Simulation summary

According to r²SCAN, In9LaCa2 (P4/mmm, No. 123) has an absorption of a small sphere in water (400 to 700 nm) of 13 μm²/μm³ and an absorption of a small sphere in water (700 to 1350 nm) of 2.2 μm²/μm³.